[r2SCAN] one Cl atom replacing one O atom in a-InGaZnO₄ at a reduced density of 5.24 g/cm³, average over sites (remark: a learned potential made the glass; not checked against measurements): reaction energy of filling the O vacancy (negative if favourable) (from ½Cl2, charge 0 when empty and +1 when filled, Fermi level at the conduction band minimum) = -2.54 eV, reaction energy of filling the O vacancy (negative if favourable) (from ½Cl2, charge +2 when empty and +1 when filled, Fermi level at the conduction band minimum) = -2.63 eV
[r2SCAN] F on O's site in amorphous In-Ga-Zn oxide (In:Ga:Zn = 1:1:4), at an O site originally bonded to Zn at 1.91 Å, Zn at 1.95 Å, Zn at 1.96 Å, In at 2.18 Å (remark: a learned potential made the glass; not checked against measurements; one site in one model): reaction energy of filling the O vacancy (negative if favourable) (from ½F2, charge 0 when empty and +1 when filled, Fermi level at the conduction band minimum) = -4.85 eV, reaction energy of filling the O vacancy (negative if favourable) (from ½F2, charge +2 when empty and +1 when filled, Fermi level at the conduction band minimum) = -4.69 eV
[DD-PBE0] chlorine substituting for oxygen in amorphous indium gallium zinc oxide (In:Ga:Zn = 4:1:1), average over sites (remark: a learned potential made the glass; not checked against measurements; the sites that gave a value needn't be typical): reaction energy of filling the O vacancy (negative if favourable) (from ½Cl2, charge +2 when empty and +1 when filled, Fermi level at the conduction band minimum) = -1.28 eV
[HISS] nitrogen incorporated in place of oxygen in an amorphous Ga-Zn-O network (Ga-to-Zn ratio of 1 to 2), O site, first-shell Zn at 1.96, 1.97, 1.99 and 2.00 Å in the undefected cell (remark: a learned potential made the glass; not checked against measurements, and a related check on crystals missed; one site in one model): reaction energy of filling the O vacancy (negative if favourable) (from ½N2, charge 0 when empty and -1 when filled, Fermi level at the conduction band minimum) = -0.50 eV, reaction energy of filling the O vacancy (negative if favourable) (from ½N2, charge +2 when empty and -1 when filled, Fermi level at the conduction band minimum) = -1.82 eV
[HISS] fluorine incorporated in place of oxygen in an amorphous In-Ga-O network (In-to-Ga ratio of 3 to 1), fourfold O site in the pristine host, with Ga at 2.01 Å and In at 2.07, 2.08 and 2.28 Å (remark: a learned potential made the glass; not checked against measurements; one site in one model): reaction energy of filling the O vacancy (negative if favourable) (from ½F2, charge 0 when empty and +1 when filled, Fermi level at the conduction band minimum) = -4.20 eV, reaction energy of filling the O vacancy (negative if favourable) (from ½F2, charge +2 when empty and +1 when filled, Fermi level at the conduction band minimum) = -4.12 eV
[DD-PBE0] nitrogen substituting for oxygen in amorphous indium gallium zinc oxide (In:Ga:Zn = 1:4:1), Ga–O bond distances of 1.80, 1.81 and 2.03 Å at this oxygen site before the defect is introduced (remark: a learned potential made the glass; not checked against measurements, and a related check on crystals missed; one site in one model): reaction energy of filling the O vacancy (negative if favourable) (from ½N2, charge 0 when empty and -1 when filled, Fermi level at the conduction band minimum) = 0.51 eV, reaction energy of filling the O vacancy (negative if favourable) (from ½N2, charge +2 when empty and -1 when filled, Fermi level at the conduction band minimum) = -2.80 eV
[HISS] F on O's site in amorphous In-Zn oxide (In:Zn = 1:1), at an O site originally bonded to Zn at 1.97 Å, In at 2.17 Å, In at 2.17 Å, In at 2.22 Å (remark: a learned potential made the glass; not checked against measurements; one site in one model): reaction energy of filling the O vacancy (negative if favourable) (from ½F2, charge 0 when empty and +1 when filled, Fermi level at the conduction band minimum) = -5.31 eV, reaction energy of filling the O vacancy (negative if favourable) (from ½F2, charge +2 when empty and +1 when filled, Fermi level at the conduction band minimum) = -5.07 eV
[HSE06] nitrogen incorporated in place of oxygen in an amorphous In-Zn-O network (In-to-Zn ratio of 5 to 1), at an O site originally bonded to Zn at 2.04 Å, In at 2.27 Å, In at 2.32 Å, In at 2.43 Å, In at 2.53 Å (remark: a learned potential made the glass; not checked against measurements, and a related check on crystals missed; one site in one model): reaction energy of filling the O vacancy (negative if favourable) (from ½N2, charge +2 when empty and -1 when filled, Fermi level at the conduction band minimum) = 1.76 eV